First-principles data

## bare tungsten(110), reaction Hf(NMe2)4 → C8H23HfN4* + H* (by C-H scission; Hf(NMe2)4 = tetrakis(dimethylamido)hafnium) at a full inhibitor layer of butyl(dimethylamino)dimethylsilane (bound by SiMe2(nBu)(NMe2) → SiC8H20N* + ½ H2; 2.0 per nm²), less one molecule per cell,, slab cell with a surface area of 1.48 nm²
rev-vdW-DF2//r2SCAN+rVV10 results
remark: not checked against measurements; other bonds change too
ΔE$_{rxn}$ (separated reactants → adsorbed products): -1.19 eV

## SiO$_2$ (amorphous, dried, strained and exposed Si, free OH: 1.4/nm²), C atom (bonded to 3 H and O) of intact adsorbed Hf(MeCp)2Me(OMe), surface concentration Γ = 0.69 nm⁻²
PBEsol ΔSCF on r2SCAN+rVV10 geometries results
remark: its lab check passed, but had no case like this; one small patch, and a learned potential made the glass; the surface is metastable, as it has a lower form
E$_B$(C 1s) (adsorbate-free surface E$_{vac}$ = 0, calibrated to one experimental line): 291.84 eV

## the reaction SiBr3CH3* → SiBr3* + CH3* on Si-terminated TaSi2(10-12)
optB88-vdW//rev-vdW-DF2 results
remark: the same calculation in rev-vdW-DF2 missed its lab check; only an estimate, as no saddle converged; further bonds break past the saddle
energy barrier for the surface reaction from the adsorbed initial state: 1.51 eV
apparent activation energy relative to the gas-phase reactant: 0.87 eV

## cassiterite (stannic oxide), nitrogen atom occupying an oxygen lattice site, neutral spin-1/2 defects at 1×10²⁰ cm⁻³, direction-averaged
HSE06 (partly with r2SCAN force constants) + T-matrix and Boltzmann transport results
remark: the same calculation in r2SCAN missed its lab check; leaves out scattering by the defect's spin or reorientation
drop in κ$_{lat}$ at T = 300 K: 2.9 %
increase in thermal resistivity at 300 K: 0.63 m K/kW

## a-InGaZnO$_4$ at a low density of 5.53 g/cm³, O atom (of a hydroxyl; neighbours In at 2.13 Å (which has 5 O), In at 2.16 Å (6 O); H at 0.982 Å; 0.98 Å from the defect) at interstitial H (charge -1; as a hydroxyl; nearest metals Zn at 2.3 Å, In at 2.5 Å, In at 2.6 Å, In at 3.0 Å and Ga at 3.5 Å)
LAK ΔSCF on r2SCAN geometries results
remark: a learned potential made the glass; metals trap two of the electrons, and in HSE06 such forms are almost never as stable as charge +1; includes a lasting rearrangement of the glass; without the cell's charged background, about 0.2 eV higher per unit of positive charge
E$_B$(O 1s) − ⟨E$_B$(O 1s, defect-free film)⟩: 0.60 eV

## amorphous HfO2 with 6.7 F per nm², reaction Hf* + F* + Hhfac(g) → Hf(hfac)* + HF(g) at a top Hf atom (originally bonded to 5 F and 1 O), 1.19 nm² cell
r2SCAN+rVV10 results
remark: not checked against measurements; a state may be metastable; one patch of a glass that a learned potential made; the surface is metastable, as it has a lower form
ΔE$_{uptake}$ of the ligand: -0.56 eV

## tetragonal polymorph of ZrO$_2$ (P42/nmc) with titanium replacing 6.25% of the host cations, polar-phase (001) in-plane lattice, ε$_∥$ = -1%, this phase in its lowest-energy epitaxial orientation, single quasirandom Zr$_{30}$Ti$_2$O$_{64}$ supercell
LDA results
remark: not checked against measurements
average high-frequency dielectric constant ε$_∞$: 5.66

## amorphous In-Ga oxide (In:Ga = 3:1), O atom (bonded to 2 In and 1 Ga; to 3 In and 1 Ga without the defect; 2.05 Å from the defect) at an O vacancy (charge 0; the missing O was bonded to 4 In; nearest metals In at 1.9 Å, In at 2.1 Å, In at 2.3 Å, In at 3.0 Å and Ga at 3.2 Å)
LAK on r2SCAN geometries results
remark: such values missed their lab check; a learned potential made the glass; it may ionize in a larger cell
NQCC C_Q for ¹⁷O: 2.93 MHz

## amorphous Al2O3 with 7.2 OH per nm², reaction SiMe2(nOct)(NMe2) → SiMe2(nOct)* + NMe2* (SiMe2(nOct)(NMe2) = (dimethylamino)dimethyl(octyl)silane), 2.22 nm² cell
ωB97M-V//r2SCAN+rVV10 results
remark: not checked against measurements; one patch of a glass that a learned potential made; other bonds change too; the slab has a lower form
ΔE$_{rxn}$ (separated reactants → adsorbed products): -0.72 eV

## alpha-quartz GeO2 [P3121], interstitial Ta
r2SCAN results
remark: the guest may have taken a host atom's site
Bader charge of the Ta atom in charge state +4: 3.04 e
Bader charge of the Ta atom in charge state +3: 2.98 e
Bader charge of the Ta atom in charge state +1: 2.98 e

## Ru$_2$Al$_3$ [I4/mmm, #139], O atoms randomly occupying interstitial sites, defect-to-lattice-site ratio 6.0:100
PBEsol results
remark: a cell changed shape, which a film might not allow
density: 6.78 g/cm³
ΔV/V$_0$ vs. the defect-free crystal with equal site count (uncertainty ≥ 0.5 percentage points): 4.6 %

## gaseous TaF5(NHMe2)⁺, doublet, in loosely held pieces, cation of: (dimethylamine)pentafluorotantalum
ωB97X-D3(BJ) results
shortest Ta–F distance: 1.841 Å
distance between Ta and N: 4.675 Å